Simulation summary

Task: estimate the SCAN result for a sheet of HfSeTe (P3m1, No. 156) (5-layer slab) (remark: doubtful: it includes the strain energy of another functional's geometry).
Answer: cleavage energy 0.03 J m⁻²

Task: estimate the LDA result for a (001) slab of NiLaMg2 (Cmcm, No. 63) (thickness t = 16.5 Å) (remark: doubtful: it includes the strain energy of another functional's geometry).
Answer: surface energy σ 1.07 J m⁻²

Task: estimate the PBE result for ZnCaRbCsBr6 (F-43m, No. 216).
Answer: average volume per atom 34.0 Å^3/atom

Task: estimate the r2SCAN+rVV10 result for a neutral missing gallium atom (site 4 of 4) in Ga4Te2SeS (P3m1, No. 156) (cell size N_atoms = 32) (remark: doubtful).
Answer: net μ_spin per cell 0.024 μB and max. atomic spin moment ms 0.027 μB